Simulation summary

According to WC, the Zn_Mn defect (site 1 of 2) in RuMn3S6 (R-3) (1 out of 9) (remark: not the ground state; doubtful: it includes the strain energy of another functional's geometry) has an energy of substitution of 0.29 eV.
According to HSEsol, the neutral V_Ta defect (site 3 of 7) in ordered Ta0.8125Nb0.1875 (Amm2) (32-atom supercell) (remark: doubtful) has an electronic density of states near the Fermi level (within about 0.4 eV) of 0.961 states/eV per atom.
At the LDA level, FeSi-type PtAl shows an electronic density of states near the Fermi level (within about 0.4 eV) of 0.200 states/eV per atom.
At the r²SCAN+SOC level, the (11-20) HgGeS surface (P3m1) (5.3 Å slab) (remark: doubtful: it includes the strain energy of another functional's geometry) shows a surface energy of 0.30 J/m2.
According to PBEsol, the (10-11) Ru4Ir surface (R-3m) (6.9 Å slab) has a surface energy of 3.37 J/m2.
At the LDA level, the neutral La_Mg defect in MgLa2YO (P4/mmm) (40-atom supercell) shows an electronic density of states near the Fermi level (within about 0.4 eV) of 0.827 states/eV per atom.
At the PBEsol+D3 level, the (100) ordered In0.5Al0.5Sb surface (P-4m2) (6.7 Å slab) shows a conduction band minimum below the vacuum level of 4.53 eV.
At the HISS level, the (100) SrAu2SiSe4 surface (I222) (6.6 Å slab) shows a VBM depth below vacuum of 6.64 eV.
According to r²SCAN+rVV10, the (001) MnO2 surface (Fd-3m) (4.0 Å slab) (remark: not the ground state) has a conduction band minimum below the vacuum level of 5.46 eV. Experimentally, MnO2 (β, P42/mnm) has an electron affinity of 5.29 eV (pyrolytic, high vacuum after heat treatment).
At the HSE06 level, Tl2LiMnH6 (P-3m1) shows a heat of formation of 0.12 eV/atom.
According to MS0, the (11-20) Sc2SnN surface (P63/mmc) (8.2 Å slab) has a work function Φ of 3.19 eV.
According to r²SCAN+rVV10, the neutral V_Cr defect in CrTi3C2N2 (P4mm) (32-atom supercell) has an electronic density of states near the Fermi level (within about 0.4 eV) of 0.186 states/eV per atom, a DOS spin polarization near E_F of -17.82 %, a net spin magnetic moment per cell of 2.573 μ_B and a highest spin moment of any atom of 2.246 μ_B.
At the PBEsol level, NbCuSn (Pnma) shows an electronic density of states near the Fermi level (within about 0.4 eV) of 0.337 states/eV per atom, a VRH shear modulus G of 60.92 GPa, an E_VRH of 160.9 GPa, an isotropic Poisson ratio (VRH) of 0.321, an aggregate compressional wave velocity V_P of 5.040 km/s and a shear sound speed (polycrystalline) of 2.589 km/s.
At the HSE06 level, Al2SiSe (I-42d) shows a VRH shear modulus G of 35.77 GPa, an E_VRH of 90.82 GPa, an elastic tensor component C11 of 96.64 GPa, an elastic tensor component C12 of 51.89 GPa, an elastic tensor component C13 of 47.90 GPa and an elastic tensor component C33 of 102.8 GPa.
According to rev-vdW-DF2, the (101) surface of MoIr2 (I41/amd) (7.6 Å film) has a calculated energy band gap of 0.00 eV.
At the r²SCAN level, a neutral Hf vacancy in HfCu4Zn (F-43m) (24-atom cell) shows an average outward movement of the atoms coordinating the defect site of -0.033 Å and a greatest distance moved by any host atom of 0.180 Å.
According to rSCAN, Nb3V2Tl (Cmmm) has an electronic density of states near the Fermi level (within about 0.4 eV) of 0.903 states/eV per atom.
According to mBEEF, the Cu_Sn defect (site 1 of 2) in PbSn3Te4 (Cmmm) (1 out of 12) (remark: doubtful: it includes the strain energy of another functional's geometry) has an energy of substitution of 0.55 eV.
At the HSE06 level, the neutral V_P defect in ScAgP2O7 (C2) (relative to the pure elements, supercell of 33 atoms) (remark: doubtful: it includes the strain energy of another functional's geometry) shows a formation enthalpy of 12.92 eV.
At the PBEsol level, the Cu_Co defect in IrCoGa2 (P4/mmm) (1 out of 8) shows an energy of substitution of 0.67 eV.
According to r²SCAN, the (110) surface of Pd8Au2Te (C2/m) (3.9 Å film) has a ⟨d_NN⟩ of 2.666 Å, a height difference between the highest and lowest nuclei in the film of 3.250 Å and a separation of the closest pair of atoms of 2.610 Å.
At the HSE06 level, a (110)-oriented film of Ti3Fe2Pd (thickness t ≈ 8 Å (ordered-cell indices)) shows a work function Φ of 4.40 eV.
At the PBEsol level, the (001) Ba2TaS2Se2 surface (I4/mmm) (16.1 Å slab) shows a surface energy of 0.28 J/m2.
At the PBEsol level, ordered Cd0.8Hg0.2S0.6Se0.4 (Imm2) shows an electron effective mass of 0.05 m0.
According to r²SCAN, La2PdZn (P21/m) has an electronic density of states near the Fermi level (within about 0.2 eV) of 0.837 states/eV per atom.
According to TASK, the (100) TlSbF6 surface (C2/m) (15.3 Å slab) has a conduction band minimum below the vacuum level of 3.45 eV.
At the PBEsol level, the (100) CaPtCuGa2 surface (P4/nmm) (6.4 Å slab) shows a work function Φ of 3.97 eV.
At the LDA level, the neutral V_Au defect (site 2 of 5) in Au7AgIn6Sn2 (Pmm2) (relative to the pure elements, supercell of 32 atoms) (remark: doubtful: it includes the strain energy of another functional's geometry) shows a formation enthalpy of 0.88 eV.
At the HSE06 level, a neutral Ru-on-Pt antisite (4-fold site) in Zr2RuPt3Si4 (P-4m2) (30-atom cell, from the pure elements) (remark: doubtful: it includes the strain energy of another functional's geometry) shows a formation enthalpy of 1.17 eV.
According to PBEsol, the (11-20) wurtzite AlAs surface (18.0 Å slab) has a surface energy of 0.74 J/m2.
According to HSE06, the neutral V_Zn defect (site 1 of 5) in Cd2Zn5S7 (R3m) (42-atom supercell) has a calculated largest gap near E_F of 2.314 eV and a calculated electronic gap between occupied and empty levels of 0.000 eV.
At the revTPSS level, the (100) BaI4 surface (P-1) (11.5 Å slab) shows a conduction band minimum below the vacuum level of 4.41 eV.